Calculated properties

Within r2SCAN meta-GGA, the point defect Ge_Al in orthorhombic Pt2PdAl [Fmmm, #69] (1-in-8 replacement) is found to have an electronic DOS in a window of about ±0.4 eV centered on the Fermi energy of 0.507 states/eV per atom. Within rev-vdW-DF2, the point defect Ta_Sc in orthorhombic ScZr2In3 [Cmmm, #65] (1-in-6 replacement) is found to have an electronic DOS in a window of about ±0.4 eV centered on the Fermi energy of 0.769 states/eV per atom. Within DFT (PBEsol), tetragonal ZrTi4N5 [I4/m, #87] is found to have an electronic DOS in a window of about ±0.4 eV centered on the Fermi energy of 0.425 states/eV per atom. Within DFT (PBEsol), the point defect Li_Cu (site 2 of 2) in tetragonal PtCu3 [I4/mmm, #139] (1-in-24 replacement) is found to have an electronic DOS in a window of about ±0.4 eV centered on the Fermi energy of 0.381 states/eV per atom. rhombohedral Sr2Au6Zn3 [R-3c, #167] was studied in vdW-DF2, where its electronic DOS in a window of about ±0.4 eV centered on the Fermi energy equals 0.349 states/eV per atom. Hf substituting for Ca (next to 3 Ir and 10 Sn) in Ca2RuIrSn4 [Amm2] (1 in 8) was studied in r2SCAN meta-GGA, where its electronic DOS in a window of about ±0.4 eV centered on the Fermi energy equals 0.421 states/eV per atom. Within DFT (PBEsol), Y2Rh2In [C2/m] (remark: doubtful: it relaxed to a cell whose proportions differ from the given one's by over 8%) is found to have an electronic DOS in a window of about ±0.4 eV centered on the Fermi energy of 0.644 states/eV per atom. Al substituting for Sn in NbSnS2Se2 [P-3m1] (1 in 4) was studied in DFT-LDA, where its electronic DOS in a window of about ±0.4 eV centered on the Fermi energy equals 0.363 states/eV per atom. The point defect Pb_Ta in 2H-TaS2 (1-in-8 replacement) was studied in DFT-LDA (remark: doubtful: the cells may differ in a second way, such as a distortion that only some of them made, so their differences needn't come from the stated change), where its electronic DOS in a window of about ±0.4 eV centered on the Fermi energy equals 0.630 states/eV per atom. C substituting for N (site 3 of 4) in Ga2Al3N4P [R3m] (1 in 12) was studied in r²SCAN-L, where its electronic DOS in a window of about ±0.4 eV centered on the Fermi energy equals 0.045 states/eV per atom. A neutral In vacancy (next to 3 Ca, 6 In and 3 Pd) in CaPdIn4 [P21/m] (24-atom cell) was studied in HSE06 hybrid DFT, where its electronic DOS in a window of about ±0.4 eV centered on the Fermi energy equals 0.369 states/eV per atom. Within DFT (PBEsol), the point defect Ag_Cu⁰ (12-fold site) in tetragonal AgCu5P [P4/mmm, #123] (cell size N_atoms = 28) is found to have an electronic DOS in a window of about ±0.4 eV centered on the Fermi energy of 0.342 states/eV per atom. Within DFT (PBEsol), monoclinic BaCa3Al8 [Cm, #8] is found to have an electronic DOS in a window of about ±0.4 eV centered on the Fermi energy of 0.515 states/eV per atom. Within DFT-LDA, HfIn2 [P4/mmm] is found to have an electronic DOS in a window of about ±0.4 eV centered on the Fermi energy of 0.703 states/eV per atom. Within r2SCAN meta-GGA, the point defect Mg_Ti (site 2 of 4) in monoclinic Ti7CuAl6 [P2/m, #10] (1-in-14 replacement) is found to have an electronic DOS in a window of about ±0.4 eV centered on the Fermi energy of 0.811 states/eV per atom. Within r2SCAN meta-GGA, a neutral As vacancy (8-fold site) in Ca2La4As3N2 [I4/mmm] (33-atom cell) is found to have an electronic DOS in a window of about ±0.4 eV centered on the Fermi energy of 0.274 states/eV per atom. Within MS-B86bl, orthorhombic CeU3B3C5 [Pmm2, #25] is found to have an electronic DOS in a window of about ±0.4 eV centered on the Fermi energy of 1.009 states/eV per atom. Within BEEF-vdW, Sc substituting for Yb in YbHg [Pm-3m] (1 in 16) is found to have an electronic DOS in a window of about ±0.4 eV centered on the Fermi energy of 0.533 states/eV per atom. Ti2MnPt2CuAl2 [P-4m2] was studied in DFT (PBEsol), where its electronic DOS in a window of about ±0.4 eV centered on the Fermi energy equals 0.587 states/eV per atom. orthorhombic IrCoRhAl4 [Amm2, #38] was studied in OFR2, where its electronic DOS in a window of about ±0.4 eV centered on the Fermi energy equals 0.408 states/eV per atom and its mixing enthalpy with respect to Cmmm IrRh2Al4 and Cmmm IrCo2Al4 equals 5.622 meV per atom. Within r2SCAN meta-GGA, monoclinic RuRhCr2P4 [Pm, #6] (remark: not the ground state; doubtful: it relaxed to a cell whose proportions differ from the given one's by over 8%) is found to have an electronic DOS in a window of about ±0.4 eV centered on the Fermi energy of 0.416 states/eV per atom, a spin polarization around the Fermi energy of -16.50 %, a G_VRH of 93.16 GPa, a Young's modulus (Voigt–Reuss–Hill average) of 230.6 GPa, a maximum phonon frequency at Γ (simulation cell) of 394.3 1/cm and a largest local spin magnetic moment μ_spin of 2.371 Bohr magnetons. Within r2SCAN meta-GGA, the point defect V_Mg⁰ in tetragonal MgPd4Zn3 [P4/mmm, #123] (cell size N_atoms = 32) is found to have an electronic DOS in a window of about ±0.4 eV centered on the Fermi energy of 0.220 states/eV per atom. HfC [P63/mmc] was studied in DFT (PBEsol), where its electronic DOS in a window of about ±0.4 eV centered on the Fermi energy equals 0.230 states/eV per atom. The point defect V_Ge⁰ (12-fold site) in rhombohedral LaGe3 [R-3m, #166] (cell size N_atoms = 48) was studied in r2SCAN meta-GGA, where its electronic DOS in a window of about ±0.4 eV centered on the Fermi energy equals 0.420 states/eV per atom.